Calculated properties

chalcopyrite CuGaSe2 (I-42d), (110) surface, 6.0 Å film by HSE06+D3(BJ) -> theoretical lowest direct band-gap energy E_dir 1.913 eV [lab value: bulk CuGaSe2 (chalcopyrite, I-42d): band gap = 1.67 eV]
In3PAsSb (Cm), (010) surface plane, 8.7 Å slab by HSE06 -> theoretical lowest direct band-gap energy E_dir 1.679 eV